TiBr₄ on OH/H-terminated Si(100)-(2×1), one of each per dimer, with the OH groups all on one side of the dimer row, coverage 0.85 × 10¹⁴ cm⁻², molecular state by rev-vdW-DF2//r2SCAN+rVV10 (remark: not checked against measurements) => adsorption energy (negative if bound) -0.74 eV
cyclo[C(C)CHCHC(CC)CHCH]_ad + O_ad → cyclo[C(C)CCHC(CC)CHCH]_ad + OH_ad on the (0001) surface of Ru by optB88-vdW//rev-vdW-DF2 (remark: not checked against measurements) => reaction energy (each species adsorbed separately) 1.19 eV
substitutional F at the O site in a-InGaZnO with In:Ga:Zn = 1:2:1, 3-site average, defect anion coordination 1 In + 1 Ga, EF = EC, chemical potentials from ½F₂ and ½O₂ by DFT-HSE06 (remark: a learned potential made the glass; not checked against measurements; some of its traps are shallow in r2SCAN, and may ionise in a larger cell) => formation energy (charge -1) 0.23 eV
C (#227), substitutional arsenic impurity (AsC), lowest-energy configuration for each charge state by DD-r2SCAN => transition level above valence band (+1/0) 5.31 eV, pressure coefficient of the transition level's height above the valence band (+1/0) 5 meV/GPa, pressure coefficient of the transition level's depth below the conduction band (+1/0) 1 meV/GPa
the reaction Al(CH3)Cl* → Al(CH3)* + Cl* on Al/Ni-terminated NiAl(110) by harmonic transition-state theory on RPBE//rev-vdW-DF2 (remark: no saddle was found on the path) => log10 of the forward rate constant in s⁻¹ (200 °C) 8.0, log10 of the forward rate constant in s⁻¹ (300 °C) 9.0, log10 of the forward rate constant in s⁻¹ (400 °C) 9.7
α-Al₂O₃ (#167), aluminum-site copper (CuAl), charge -2, atom: Al with 6 O at 1.86 to 1.96 Å, 3.0 Å from the defect by DFT-r2SCAN => Bader charge of Al (ground state) 2.53 e, change in the Bader charge of Al (from the perfect crystal) 0.01 e
amorphous SiO2 with 4.1 OH per nm², reaction O-H* + O-SiH2(NEt2)* → (O)2SiH2* + HNEt2 (later ligand exchange; following O-H* + SiH2(NEt2)2 → O-SiH2(NEt2)* + HNEt2; the grafted Si is bonded to one O of the surface), 1.45 nm² cell by RPBE//r2SCAN+rVV10 (remark: not checked against measurements; one patch of a glass that a learned potential made) => reaction energy (to the separated products, at the best site found) -1.01 eV
amorphous In-Ga-Zn oxide (In:Ga:Zn = 2:1:1), Ga atom (neighbours O at 1.79, 1.80 and 1.82 Å; nearest metal In at 2.96 Å; 1.85 Å from the defect) at an O vacancy (charge +1; the missing O was bonded to 2 In and 1 Ga; nearest metals Ga at 1.8 Å, In at 2.1 Å, In at 2.4 Å, In at 2.8 Å and Ga at 3.4 Å) by DFT-r2SCAN (remark: not checked against measurements; a learned potential made the glass; this method's Ga and In couplings were 30 to 70% too small in two measured radicals; the isotropic part lacks core polarization; this form is never the stable one in HSE06) => isotropic ⁶⁹Ga hyperfine coupling 274 MHz, principal ⁶⁹Ga hyperfine value (smallest in size) 235 MHz, principal ⁶⁹Ga hyperfine value (middle in size) 238 MHz, principal ⁶⁹Ga hyperfine value (largest in size) 348 MHz
4H-CSi, nitrogen–nitrogen defect pair (Nᵢ–Nᵢ), 4H polytype, charge 0, C1 symmetry, local vibrational mode: the 2nd highest of 5 found about its light atoms, shared by the defect's N and N by RPBE at r2SCAN's lattice => harmonic wavenumber 1228 cm-1
gas-phase dissociative ionization e⁻ + GeMe4 → GeMe3 + CH3⁺ + 2 e⁻ by CCSD(T)//ωB97X-D3(BJ) (remark: not checked against measurements) => thermochemical threshold energy at 0 K 13.29 eV
GaSb (#216), Zr solute atom at an Ga lattice site, coherent TB on (111),, rotation-type twin, total supercell charge +1 by PBEsol on r2SCAN geometries (remark: not checked against measurements) => segregation energy (on the site nearest the fault plane, negative if bound, from the side of the polar fault on which the guest's energy is lower) -0.114 eV
entrance-channel complex of the gas-phase C₆H₅NH₂ + SiF(OSiH₃)₃ → HF + Si(OSiH₃)₃(NHC₆H₅) reaction, singlet; second reactant: a molecular model of a fluoride; surface modeled: silica by PW6B95-D3(BJ)//ωB97X-D3(BJ) (remark: not checked against measurements) => enthalpy at 298 K relative to the separated reactants -34.8 kJ/mol
gas-phase dissociative electron attachment e⁻ + GaH3(NHMe2) → GaH2(NHMe2)⁻ (as loosely held pieces) + H by B2GP-PLYP-D3(BJ)//ωB97X-D3(BJ) (remark: not checked against measurements) => thermochemical threshold energy at 0 K 3.04 eV
CH3CH2CHC adsorbed on Si-terminated C54-TiSi2(111) by rev-vdW-DF2 (remark: this method missed its lab check) => formation energy (against CH4(g) and H2(g)) 3.31 eV
reaction Ti(CH3CH(CH3)O)(NH3)* → Ti(CH3CH(CH3)OH)(NH2)* on N/Ti-terminated TiN(100) by harmonic transition-state theory on r2SCAN+rVV10//rev-vdW-DF2 (remark: the same calculation in rev-vdW-DF2 missed its lab check on barriers; a reactant or product has no intact minimum) => log10 of the forward rate constant in s⁻¹ (200 °C) 1.2, log10 of the forward rate constant in s⁻¹ (300 °C) 3.1, log10 of the forward rate constant in s⁻¹ (400 °C) 4.4
Cl-for-O substitution in the amorphous HfO₂ layer of an Pt(111)-electrode stack, interface 1, 2.1 Å from the electrode's outermost plane, site bonded to 2 Hf and 1 Pt, 9.9×10¹³ /cm² by DFT-PBEsol (remark: one site in one model; includes another atom's leaving its site; includes a wider rearrangement of the stack; not checked against measurements) => formation energy at the electrode's Fermi level (against Cl2 molecules and O2 molecules) 1.99 eV
a-Si₃N₄ with 4.3 NH₂/nm² and 4.3 NH/nm², reaction N-H* + HfCpCl3 → N-Hf(C5H5)Cl2* + HCl (HfCpCl3 = trichloro(cyclopentadienyl)hafnium) at a full inhibitor layer of acetic acid (bound by AcOH + NH2* → C2H3O2* + NH3; 4.3 per nm²), 1.16 nm² supercell, gas pressure 10 Pa by transition-state theory on r2SCAN+rVV10 (remark: not checked against measurements; its edge-sharing tetrahedra may be unusually reactive; one patch of a glass that a learned potential made; the slab has a lower form; with estimated vibrations) => log10 of the prefactor of the reaction from the adsorbed state in s⁻¹ (250 °C) 13.1, log10 of the rate constant of the reaction from the adsorbed state in s⁻¹ (250 °C) -4.0
wurtzite GaN (#186), gallium-site mercury (HgGa), net spin moment: 2 μB for charge +1, 1 μB for charge 0 by DFT-HSE06 (remark: such values missed their lab check) => relaxation energy (charge +1, from the geometry of charge 0) 0.33 eV, Huang Rhys factor (charge +1, from the geometry of charge 0) 12, effective phonon energy (charge +1, along the +1/0 configuration coordinate) 18 meV, relaxation energy (charge 0, from the geometry of charge +1) 0.42 eV, Huang Rhys factor (charge 0, from the geometry of charge +1) 14, effective phonon energy (charge 0, along the +1/0 configuration coordinate) 22 meV
aqueous-phase rupture of the Si–O linkage in Si(OSiH₃)₂F-OSiH₃, a cluster mimicking SiO₂, by a pair of HF molecules, associative reaction path, 1 M etchant as a preformed complex, 3 added explicit waters by LC-ωPBE-D3(BJ)/SMD//B3LYP-D4 (remark: this method missed its lab check) => Gibbs energy of the product complex relative to the separated reactants (25 °C) 30.7 kJ/mol
gas-phase reaction ZnMe(NEt2) → ZnMe(NHEt) + C2H4 by transition-state theory on ωB97M-V//PBE0-D3(BJ) (remark: not checked against measurements) => log10 of the high-pressure rate constant in s⁻¹ (200 °C) -16.1, log10 of the high-pressure rate constant in s⁻¹ (300 °C) -10.9, log10 of the high-pressure rate constant in s⁻¹ (400 °C) -7.2
the aqueous cleavage of the In-N bond of [In(OH)3-NH2]⁻ (a cluster model of InN in an alkali) by F⁻, 3 further explicit waters, etchant at 1 mol/L, a path on which the metal first binds the new group by PBE0-D3(BJ)/SMD//B3LYP-D4 (remark: this method missed its lab check; continuum solvation is poor at so high a charge; the metal has fewer neighbors than in many solids, so may react far more easily than its film; the metal may hold too few waters; ωB97M-V's barriers on metals are below measured ones) => Gibbs energy barrier at 25 °C (largest rise from the reactants or any minimum reached first) 31.6 kJ/mol, log10 of the Eyring rate per bond in s⁻¹ (25 °C, 1 mol/L of etchant) 7.3
first intermediate in the aqueous cleavage of the Ge-O bond of Ge(OH)3-OSi(OH)3 (a cluster model of SiGe's oxide) by acid hydrolysis with H3O⁺, 3 further explicit waters, etchant at 1 mol/L, associative path; at this point: adduct by B3LYP-D4/C-PCM => Ge-O distance (bond to the leaving group) 1.783 Å
single W adatom on Cu(100) with Al in a quarter of its top layer by r2SCAN+rVV10 (remark: not checked against measurements; the adatom is metastable, as it's lower once it enters or rearranges the surface; functionals disagree on its spin; the added element's arrangement is assumed) => hopping diffusion barrier in the easiest direction 0.735 eV
amorphous In-Ga oxide (In:Ga = 2:1), O atom (bonded to 1 In and 2 Ga at 1.81 to 2.08 Å), defect-free, quenched sample 1 by LAK on r2SCAN geometries (remark: such values missed their lab check; a learned potential made the glass) => quadrupole coupling C_Q of ¹⁷O 4.58 MHz